DFT results

interstitial H in amorphous Sn-Zn oxide (Sn:Zn = 1:2) / HSE06 (relaxed in HSE06) (remark: a learned potential made the glass; not checked against measurements; leaves out levels buried in the valence band; some of its traps are shallow in r2SCAN, and may ionise in a larger cell) / site-to-site scatter (1σ) of the occupied KS defect level, charge state -1, hydroxyl and two trapped electrons 0.32 eV
H_i in a-Sn-Zn-O (Sn:Zn = 1:1) / HSE06 (relaxed in HSE06) (remark: a learned potential made the glass; not checked against measurements; leaves out levels buried in the valence band; some of its traps are shallow in r2SCAN, and may ionise in a larger cell) / site-to-site scatter (1σ) of the occupied KS defect level, charge state -1, hydroxyl and two trapped electrons 0.37 eV
substitutional H on an O site in amorphous indium silicon oxide (In/Si = 5/1) / HSE06 (relaxed in HSE06) (remark: a learned potential made the glass; not checked against measurements; leaves out levels buried in the valence band; some of its traps are shallow in r2SCAN, and may ionise in a larger cell) / site-to-site spread (SD) of the occupied defect Kohn-Sham eigenvalue, charge state -1 0.25 eV